formula  space group  case  method  strain perpendicular to the (001) plane [%]
defect chalcopyrite Al2CdSe4  I-4  +2.4% biaxial strain in the (001) plane  PBEsol  -2.930
ScBa2BiO6  P4/mmm  +4.5% biaxial strain in the (001) plane  PBEsol  -2.062